formula & symmetry & case & functional & remark & result & experimental value \\
\hline
Ti & P6_3/mmc & close-packed step edges (alternating A/B) on the (0001) face, unreconstructed, one layer high, from the vicinal (01-14) surface with terraces 5.0 Å wide, mean of two alternating steps, mean over the Ti atoms with 7 neighbours within 3.41 Å & GGA-PBEsol & - & outward relaxation perpendicular to the vicinal surface relative to the bulk-terminated position -0.17 Å; average relative bond-length change Δd/d_bulk -2.3 %; ε_d − E_F (occupied states only) -0.96 eV & - \\
one additional In atom in an amorphous SiO2 network carrying one OH group per six Si atoms & - & Fermi level at mid-gap & DD-PBE0 on r2SCAN geometries & not checked against measurements; the glass is a bond-switching model & equilibrium charge state 1 e & - \\
ethylene glycol adsorbed on hydroxylated α-Al2O3(0001), with 15.3 bridging OH per nm² & - & coverage 0.73 per nm², intact & ωB97M-V//r2SCAN+rVV10 & not checked against measurements & adsorption energy (negative if bound) -0.98 eV & - \\
Ru_ad on hcp Ru(11-20) & - & in a larger cell of 160 sites, ideal cut & RPBE & not checked against measurements; uses lower magnetic states in which it wasn't relaxed; this ideal face wouldn't be stable in equilibrium & ΔE_f (bulk reference) 0.15 eV & - \\
Hf0.5Zr0.5O2 in space group Pca2₁ (No. 29) & - & (111) film at -2% biaxial strain, one quasi-random Hf16Zr16O64 cell & GGA-PBEsol & not checked against measurements & lattice constant a 5.194 Å; cell parameter b 5.001 Å; c-axis lattice constant 5.025 Å & - \\
the first transition state in the aqueous cleavage of the Ge-Si bond of Ge(SiH3)(OH)2-SiH3 (a cluster model of SiGe) by water (helped by F⁻) & - & 3 further explicit waters, etchant at 1 mol/L, associative path; at this point: Ge-O forms and 3 H transfers & ωB97M-V/SMD//B3LYP-D4 & - & Ge(central)–Si(leaving) Wiberg index 0.94; central Ge atomic charge (IAO) 0.85 e; charge of the departing Si atom in the intrinsic atomic orbital basis 0.41 e; Wiberg index of the developing Ge···O bond 0.09 & - \\
4H-SiC & P6_3mc & tungsten-on-carbon substitution (W_C), on the 2b site with 4 Si neighbours at a mean 1.88 Å & G₀W₀@r2SCAN + r2SCAN relaxation energies & spin-orbit coupling matters here, and is left out; less sure for a partly filled d or f shell; the host's gap may be too narrow; not converged with the cell's size; not checked against measurements & (+2/+1) charge transition level above the VBM 1.34 eV; (+1/0) charge transition level above the VBM 1.90 eV; (0/-1) charge transition level above the VBM 3.16 eV & SiC (4H, P63mc): defect level below the conduction band 1.45 eV (for W, deep donor (+/0), approximate optical photoionization threshold, photo-induced absorption threshold) \\
gaseous SnCl2(OMe2) & - & - & PBE0-D3(BJ) & - & shortest Sn-Cl bond in the coordination sphere of the central atom 2.397 Å; longest Sn-Cl bond length, centre to ligand 2.411 Å; distance from the central Sn to the ligand O atom 2.381 Å; IAO atomic charge at the Sn center 0.75 e; Bader partial charge on the Sn centre 1.25 e & - \\
PH adsorbed on Si-terminated tetragonal MoSi2(112) & - & - & RPBE//rev-vdW-DF2 & the same calculation in rev-vdW-DF2 missed its lab check & formation energy ΔE_f with respect to gaseous PH3 and H2 -0.44 eV & - \\
Al(C2H5)2Br* → Al(C2H5)Br* + C2H5* on Al-terminated Al3Ta(110) & - & - & harmonic transition-state theory on rev-vdW-DF2 & this method missed its lab check on barriers; no saddle was found on the path & log10 of the forward rate constant in s⁻¹ at 200 °C 11.6; log10 of the forward rate constant in s⁻¹ at 300 °C 12.1; log10 of the forward rate constant in s⁻¹ at 400 °C 12.5; log10 of the reverse rate coefficient in s⁻¹ per surface site at 300 °C, for unit coverages of the reacting species 13.1; common logarithm of the reaction probability per molecule striking the surface from the gas at 300 °C 0.0 & - \\
InGaZnO4 (amorphous) & - & In atom (with a share of the trapped electrons; neighbours O at 2.17, 2.28 and 2.34 Å; nearest metal In at 2.97 Å; 3.02 Å from the defect) at interstitial H (charge -1; as a hydroxyl; nearest metals Ga at 2.5 Å, Ga at 2.5 Å, Ga at 2.8 Å, Ga at 2.9 Å and In at 3.0 Å) & r²SCAN & a learned potential made the glass; metals trap two of the electrons, and in HSE06 such forms are almost never as stable as charge +1; includes a lasting rearrangement of the glass & number of s electrons gained within the atom's sphere on introducing the defect 0.21 & - \\
Re2Al & I4/mmm & randomly placed Re vacancies, 6.2 per 100 lattice sites, or 9% of the Re sites & GGA-PBEsol & - & density 14.6 g/cm3; volume dilatation referred to a perfect lattice of as many sites (uncertain by no less than 0.5 percentage points) -1.8 % & - \\